First-principles data

* cubic Li2PtGa in F-43m: LAK (remark: not checked against measurements) resistivity–mean free path product, constant-λ approximation 8.59 ×10⁻¹⁶ Ω m²
* tetragonal ScCu2Si2 in I4/mmm: DFT-PBEsol (remark: not checked against measurements) ρ₀λ product along a (constant mean free path approximation) 18.0 ×10⁻¹⁶ Ω m², c-axis ρ₀λ figure of merit in the constant-mean-free-path approximation 17.4 ×10⁻¹⁶ Ω m², (ρ₀λ)_avg, average over transport directions, constant mean free path 17.8 ×10⁻¹⁶ Ω m²
* monoclinic Re3P4 in C2/m, r2SCAN-relaxed structure, b < c < a: r2SCAN+SOC resistivity times electron mean free path (same λ for all states, from the directional mean of the conductivity) 20.5 ×10⁻¹⁶ Ω m²
* CaNiN in P42/mmc: TASK (remark: not checked against measurements) ρ₀λ product along a (constant mean free path approximation) 9.31 ×10⁻¹⁶ Ω m², c-axis ρ₀λ figure of merit in the constant-mean-free-path approximation 420 ×10⁻¹⁶ Ω m², (ρ₀λ)_avg, average over transport directions, constant mean free path 13.8 ×10⁻¹⁶ Ω m²
* C54 TiSi2 in Fddd, axes labelled so that c > b > a: DFT-HSE06 (remark: not checked against measurements) ρ₀λ product along a (constant mean free path approximation) 11.3 ×10⁻¹⁶ Ω m², product of bulk resistivity and electron mean free path for current along b, with constant mean free path 12.3 ×10⁻¹⁶ Ω m², c-axis ρ₀λ figure of merit in the constant-mean-free-path approximation 14.2 ×10⁻¹⁶ Ω m², (ρ₀λ)_avg, average over transport directions, constant mean free path 12.5 ×10⁻¹⁶ Ω m²
* NbIrSi in Pnma, r2SCAN structure, axes b < a < c: DFT-HSE06 ρ₀λ product along a (constant mean free path approximation) 56.2 ×10⁻¹⁶ Ω m², product of bulk resistivity and electron mean free path for current along b, with constant mean free path 41.1 ×10⁻¹⁶ Ω m², c-axis ρ₀λ figure of merit in the constant-mean-free-path approximation 60.3 ×10⁻¹⁶ Ω m², resistivity times electron mean free path (same λ for all states, from the directional mean of the conductivity) 51.1 ×10⁻¹⁶ Ω m²
* LiAg2Al in Fm-3m, r2SCAN structure: DFT-HSE06 resistivity–mean free path product, constant-λ approximation 8.73 ×10⁻¹⁶ Ω m²
* tetragonal SrSnP in P4/nmm, geometry optimized at the r²SCAN level: DFT-r2SCAN (remark: without dispersion, so weakly bound layers or chains may lie too far apart) ρ₀λ product along a (constant mean free path approximation) 19.7 ×10⁻¹⁶ Ω m², c-axis ρ₀λ figure of merit in the constant-mean-free-path approximation 85.2 ×10⁻¹⁶ Ω m², resistivity times electron mean free path (same λ for all states, from the directional mean of the conductivity) 26.5 ×10⁻¹⁶ Ω m²
* orthorhombic K3Au5Tl in Imma, crystal structure from r2SCAN, cell edges a, c, b in order of increasing length: DFT-PBEsol ρ₀λ product along a (constant mean free path approximation) 29.8 ×10⁻¹⁶ Ω m², product of bulk resistivity and electron mean free path for current along b, with constant mean free path 51.5 ×10⁻¹⁶ Ω m², c-axis ρ₀λ figure of merit in the constant-mean-free-path approximation 46.3 ×10⁻¹⁶ Ω m², resistivity times electron mean free path (same λ for all states, from the directional mean of the conductivity) 40.2 ×10⁻¹⁶ Ω m²
* δ-Ni5Ga3, a < b setting: DFT-HSE06 (remark: not checked against measurements; this method has a lower state, which isn't used) ρ₀λ product along a (constant mean free path approximation) 10.5 ×10⁻¹⁶ Ω m², product of bulk resistivity and electron mean free path for current along b, with constant mean free path 16.2 ×10⁻¹⁶ Ω m², c-axis ρ₀λ figure of merit in the constant-mean-free-path approximation 13.5 ×10⁻¹⁶ Ω m², (ρ₀λ)_avg, average over transport directions, constant mean free path 13.0 ×10⁻¹⁶ Ω m²
* delta-Pd2Al3, geometry optimized at the r²SCAN level: DFT-PBEsol ρ₀λ product along a (constant mean free path approximation) 12.6 ×10⁻¹⁶ Ω m², c-axis ρ₀λ figure of merit in the constant-mean-free-path approximation 18.6 ×10⁻¹⁶ Ω m², resistivity times electron mean free path (same λ for all states, from the directional mean of the conductivity) 14.1 ×10⁻¹⁶ Ω m²
* pyrite-type RhTe2, geometry optimized at the r²SCAN level: r2SCAN+SOC resistivity–mean free path product, constant-λ approximation 15.5 ×10⁻¹⁶ Ω m²
* Pd2Sn in Pnma, r2SCAN structure, axes b < a < c: r2SCAN+SOC ρ₀λ product along a (constant mean free path approximation) 14.0 ×10⁻¹⁶ Ω m², product of bulk resistivity and electron mean free path for current along b, with constant mean free path 12.2 ×10⁻¹⁶ Ω m², c-axis ρ₀λ figure of merit in the constant-mean-free-path approximation 18.1 ×10⁻¹⁶ Ω m², resistivity times electron mean free path (same λ for all states, from the directional mean of the conductivity) 14.4 ×10⁻¹⁶ Ω m²
* cubic La5Ru3Al2 in I213, geometry optimized at the r²SCAN level: DFT-PBEsol resistivity–mean free path product, constant-λ approximation 33.0 ×10⁻¹⁶ Ω m²
* Heusler Pd2ZrAl in Fm-3m, r2SCAN structure: LAK (remark: the lattice has imaginary phonons at 295 K in one or more functionals) resistivity–mean free path product, constant-λ approximation 11.6 ×10⁻¹⁶ Ω m²
* hexagonal La7Pt3 in P63mc, geometry optimized at the r²SCAN level: DFT-PBEsol ρ₀λ product along a (constant mean free path approximation) 40.5 ×10⁻¹⁶ Ω m², c-axis ρ₀λ figure of merit in the constant-mean-free-path approximation 25.5 ×10⁻¹⁶ Ω m², resistivity times electron mean free path (same λ for all states, from the directional mean of the conductivity) 33.9 ×10⁻¹⁶ Ω m²
* tetragonal LaPd2As2 in I4/mmm, geometry optimized at the r²SCAN level: LAK ρ₀λ product along a (constant mean free path approximation) 22.0 ×10⁻¹⁶ Ω m², c-axis ρ₀λ figure of merit in the constant-mean-free-path approximation 15.2 ×10⁻¹⁶ Ω m², resistivity times electron mean free path (same λ for all states, from the directional mean of the conductivity) 19.1 ×10⁻¹⁶ Ω m²
* orthorhombic CaRhIn4 in Pmma, r2SCAN-relaxed structure, b < c < a: DFT-PBEsol ρ₀λ product along a (constant mean free path approximation) 37.3 ×10⁻¹⁶ Ω m², product of bulk resistivity and electron mean free path for current along b, with constant mean free path 20.3 ×10⁻¹⁶ Ω m², c-axis ρ₀λ figure of merit in the constant-mean-free-path approximation 34.9 ×10⁻¹⁶ Ω m², resistivity times electron mean free path (same λ for all states, from the directional mean of the conductivity) 28.7 ×10⁻¹⁶ Ω m²
* tetragonal YCoIn5 in P4/mmm, geometry optimized at the r²SCAN level: LAK ρ₀λ product along a (constant mean free path approximation) 16.7 ×10⁻¹⁶ Ω m², c-axis ρ₀λ figure of merit in the constant-mean-free-path approximation 32.7 ×10⁻¹⁶ Ω m², resistivity times electron mean free path (same λ for all states, from the directional mean of the conductivity) 20.0 ×10⁻¹⁶ Ω m²
* monoclinic Ba2Mg3Si4 in C2/m, geometry optimized at the r²SCAN level, axis convention b < a < c: DFT-PBEsol resistivity times electron mean free path (same λ for all states, from the directional mean of the conductivity) 58.5 ×10⁻¹⁶ Ω m²
* hcp Os, geometry optimized at the r²SCAN level: DFT-HSE06 ρ₀λ product along a (constant mean free path approximation) 6.78 ×10⁻¹⁶ Ω m², c-axis ρ₀λ figure of merit in the constant-mean-free-path approximation 4.38 ×10⁻¹⁶ Ω m², resistivity times electron mean free path (same λ for all states, from the directional mean of the conductivity) 5.73 ×10⁻¹⁶ Ω m²
* hexagonal PbTa3S6 in P63/mcm, geometry optimized at the r²SCAN level: DFT-r2SCAN ρ₀λ product along a (constant mean free path approximation) 26.4 ×10⁻¹⁶ Ω m², c-axis ρ₀λ figure of merit in the constant-mean-free-path approximation 434 ×10⁻¹⁶ Ω m², resistivity times electron mean free path (same λ for all states, from the directional mean of the conductivity) 38.5 ×10⁻¹⁶ Ω m²
* rhombohedral Na2Li5Sn4 in R-3m, geometry optimized at the r²SCAN level: LAK ρ₀λ product along a (constant mean free path approximation) 25.1 ×10⁻¹⁶ Ω m², c-axis ρ₀λ figure of merit in the constant-mean-free-path approximation 543 ×10⁻¹⁶ Ω m², resistivity times electron mean free path (same λ for all states, from the directional mean of the conductivity) 36.8 ×10⁻¹⁶ Ω m²
* tetragonal LaRu4B4 in P42/n, geometry optimized at the r²SCAN level: DFT-HSE06 ρ₀λ product along a (constant mean free path approximation) 23.4 ×10⁻¹⁶ Ω m², c-axis ρ₀λ figure of merit in the constant-mean-free-path approximation 14.6 ×10⁻¹⁶ Ω m², resistivity times electron mean free path (same λ for all states, from the directional mean of the conductivity) 19.5 ×10⁻¹⁶ Ω m²